| compound | case | theory | remark | result |
|---|---|---|---|---|
| gaseous IrCp(CNMe) | name: (cyclopentadienyl)(methyl isocyanide)iridium | B2GP-PLYP-D3(BJ)//ωB97X-D3(BJ) | a ground state's spin is unsure | electronic energy of the singlet state with respect to the triplet state -0.11 eV |
| the aqueous conversion of [Zr(HPO4)(OH)3(H2O)2]⁻ (distorted octahedral, singlet, ligand bound by 1 phosphoryl O, protonated at phosphoryl O) to [Zr(HPO4)(OH)3(H2O)]⁻ (octahedral, singlet, ligand bound by 2 phosphoryl O, protonated at phosphoryl O) | balanced by liquid water; ligand, in any protonation state: phosphate | LC-ωPBE-D3(BJ)/SMD//B3LYP-D4 with no outer waters | not checked against measurements | standard Gibbs energy change at 25 °C -0.9 kJ/mol |
| (110)-oriented silicon with hydrogen surface termination outside the reaction site | band of the Si-H stretch of SiH bonded to Ge and two Si (one mode per cell) at the reacting site after the step Cl* + H* → HCl(g) (at two bonded surface atoms (Si-Cl and Ge-H)), slab model with a cell area of 1.3 nm² | DFT (PBEsol) | the product may have lower forms | ν̃_harm 2064 cm^-1 |
| Ir(111), with a quarter layer of O in fcc hollows (2×2) | Cl atom (in AlCl2; bonded to Al, and to Ir of the surface) of reacted AlMeCl2 (split into AlCl2 (on Ir and O) and CH3 (on O)), coverage 0.98 per nm² | RPBE ΔSCF on r2SCAN+rVV10 geometries | its lab check passed, but had no case like this; other products may be lower | E_B(Cl 2p3/2) (E_F = 0, calibrated to one experimental line) 198.49 eV |